According to DFT (r2SCAN), the (10-10) GaZnAu4Sc2 surface in R-3m (5.3 Å thick) has a surface energy σ of 0.94 J m⁻².